Calculated properties

r²SCAN on HSE06 geometries gives Rh replacing Sn (RhSn) in rutile SnO2 (P42/mnm) (charge 0, spin 1/2, about D2h symmetry, nucleus: Sn with 6 O at 2.06 to 2.07 Å, 4.76 Å from the atom with the most spin, mean of 4 alike) (remark: the isotropic part lacks core polarization) an isotropic component of the tin-119 hyperfine tensor of 1.92 MHz and an axial component b of the tin-119 hyperfine tensor (A∥ = A_iso + 2b) of -0.29 MHz.

r²SCAN on HSE06 geometries predicts that a pair made of Cl replacing O and N replacing O (ClO–NO) in m-ZrO2 (charge -1, spin 1/2, on the O site with 4 Zr at a mean 2.21 Å and the O site with 3 Zr at a mean 2.09 Å, about C1 symmetry, nucleus: Cl with 3 Zr at 2.42 to 2.63 Å, 2 O at 2.63 to 2.69 Å and 1 N at 2.70 Å, part of the defect, 2.42 Å from the atom with the most spin) has an eQV_zz/h for ³⁵Cl of 10.5 MHz and a site spin magnetisation (Voronoi-cell integration) of 0.015 electrons.

harmonic transition-state theory on rev-vdW-DF2 gives the reaction Mo((CH3)3CN)2(N(CH3)2)2* → Mo((CH3)3CN)2(N(CH3)2)* + N(CH3)2* on Mo(321) precovered with 3.0 N(CH3)2 per nm² (1.67 nm² surface supercell) (remark: this method missed its lab check on clean surfaces' barriers; any barrier to entering the layer is left out; may be too fast, as any rise to the separated fragments isn't counted) a log10(reaction probability per collision from the gas) at 300 °C, site blocking by the layer ignored of -16.6.

LAK ΔSCF on r²SCAN geometries gives an O atom (neighbours Zn at 1.87 Å (which has 3 O), Zn at 1.96 Å (4 O), Zn at 1.97 Å (5 O), In at 2.26 Å (5 O); 2.96 Å from the defect) at an O vacancy (charge +2; the missing O was bonded to 1 Ga and 2 Zn; nearest metals Zn at 2.4 Å, Zn at 2.5 Å, Ga at 3.0 Å, Zn at 3.1 Å and Ga at 3.3 Å) in amorphous phase of In-Ga-Zn-O with 1:1:2 cation stoichiometry (remark: not checked against measurements; a learned potential made the glass; without the cell's charged background, about 0.2 eV higher per unit of positive charge) an O 1s core-level shift (CLS) from the mean O binding energy in the pristine film of 0.49 eV.

RPBE predicts that transport of a substitutional S atom with an accompanying vacancy on the Al sublattice along the Σ3 (112)[1-10] symmetric tilt grain boundary of CsCl-prototype IrAl (remark: not checked against measurements) has a segregation energy relative to the same defect in bulk IrAl (negative = favourable) of -0.89 eV.

rev-vdW-DF2 gives the band of the antisymmetric C-H stretch of CH3 bonded to In (4 modes per cell) at the reacting site after the step InMe3 → InMe2* + Me* on pristine Rh(111) slab (1.0 nm² supercell) (remark: such values missed their lab check in r2SCAN+rVV10; the product may have lower forms) an intensity-weighted average harmonic wavenumber of 3048 1/cm.

r²SCAN+rVV10//rev-vdW-DF2 predicts that *RuCl4 + *H → *RuCl3 + *HCl on the mixed Al/Ru-terminated RuAl(110) surface (remark: the same calculation in rev-vdW-DF2 missed its lab check; the energy of spin polarization is rev-vdW-DF2's; only an estimate, as no saddle converged; the slab's lower magnetic state isn't used) has an E_a relative to separately adsorbed reactants of 2.60 eV.

HSE06 hybrid DFT predicts that V_Al–H complex near the a-Al2O3/a-InGaZnO4 interface (d_int = 1.8 Å (in a-Al2O3, from interface #1)) (remark: one site in one model; the passivant doesn't stay bonded at the defect; its depth differs with its charge; this method missed its lab check) has a (0/-2) charge transition level above the VBM of amorphous InGaZnO4 of 1.34 eV.

DD-PBE0 on HSE06 geometries predicts that a pair made of Cl replacing O and Si replacing Al (ClO–SiAl) in alpha-Al2O3 (charge -1, spin 1/2, about C1 symmetry, nucleus: O with 1 Si at 1.87 Å and 3 Al at 1.88 to 1.95 Å, 1.87 Å from the atom with the most spin) has a ¹⁷O isotropic hyperfine coupling constant of -25.3 MHz, an anisotropic part b of the ¹⁷O hyperfine interaction (A∥ = a_iso + 2b) of -6.46 MHz, a ¹⁷O quadrupole coupling constant of -1.86 MHz and a site spin magnetisation (Voronoi-cell integration) of 0.045 electrons.

harmonic transition-state theory on r²SCAN+rVV10//rev-vdW-DF2 gives the reaction HCl* → Cl* + H* on Al/Rh-terminated RhAl(110) precovered with 6.9 Cl per nm² (1.01 nm² cell) (remark: the same calculation in rev-vdW-DF2 missed its lab check on clean surfaces' barriers; any barrier to entering the layer is left out) a log10(reaction probability per collision from the gas) at 300 °C, site blocking by the layer ignored of -0.9.

BEEF-vdW on rev-vdW-DF2 geometries gives an ordered monolayer of the phosphonic acid C4H11O3P (R-PO(OH)2 → RPO3H* + ½ H2, R = butyl) on clean θ-TaN(0001) (Ta-terminated) (remark: not checked against measurements; the uncoated surface has a lower, rebuilt form; a small difference, which magnifies errors; at one density or more, a head's P has sunk onto the metal, so it's no plain phosphonate; at one density or more, a proton has passed between the heads, so the equation gives their average form) a reaction energy per additional molecule as coverage goes from 3.84 to 4.48 nm⁻² (negative if favourable) of -2.5 eV.

r²SCAN + one-dimensional multiphonon theory with HSE06 coupling gives N in an interstitial position (N_i) in ordered Hf0.5Zr0.5O2 (Pc) (net magnetization 1 μB (q = -2), 0 μB (q = -3)) (remark: one charge is never the lowest (negative U); the same atoms are lower as another defect; such values missed their lab check badly, and real capture can be far faster) a direct non-radiative multiphonon capture cross-section for electrons at room temperature, defect initially in charge state -2 of 1.4e-20 cm².

PBEsol ΔSCF on r²SCAN geometries gives Sc on Si's site next to interstitial C in 4H-SiC (P63mc) (4H polytype, charge -1, on the Si site with 4 C at 1.88 to 1.89 Å and the C site with 4 Si at 1.89 Å, atom: C with 3 Si at 1.80 to 1.81 Å and 1 Sc at 2.14 Å, 2.1 Å from the defect) (remark: such values missed their lab check) a C 1s XPS chemical shift vs. the equivalent site in the defect-free crystal of -1.69 eV and a C 1s core-level shift with respect to the site-averaged pristine bulk value of -1.71 eV.

rev-vdW-DF2 gives AlCpI adsorbed on Al/Cu-terminated θ-CuAl2(101) (remark: some starts fell apart, so it may be short-lived) a total net Bader charge summed over the adsorbate atoms of 0.11 e, a ΔΦ_ads at an area of 1.41 nm² per adsorbate of -0.39 eV and a highest adsorbate normal-mode frequency (harmonic approximation) of 3133 1/cm.

PBEsol on r²SCAN geometries predicts that Ge_i in amorphous TiB2 (relaxed from the largest voids, site-averaged) (remark: the same calculation in r2SCAN missed its lab check; a learned potential made the glass; other atoms move most in some hops; the glass settled further at some sites; an estimate, as the glass settled further at some sites; some hops end in hardly any well; some hops don't start from their lowest state; single hops understate the barrier to diffusion) has an E_sol(TS) of the lowest-barrier hop, ref. bulk Ge of 2.69 eV.

rev-vdW-DF2 predicts that the transition state for diffusion of F into the Si-terminated tetragonal MoSi2(112) surface (F coverage 4.8 nm⁻² (4 per cell), least strongly bound atom between its lowest-energy surface and subsurface (depth ≤ 2.15 Å) sites, others stay on the surface) (remark: the highest saddle may be that of a move along the surface; the saddle leads to a state with a displaced host atom) has a height h of F above the top atoms of the bare surface of 1.10 angstrom, a shortest F–Si distance of 1.73 angstrom, a r(F···F) to the closest other F in the layer of 2.52 angstrom and a F Bader charge of -0.89 e.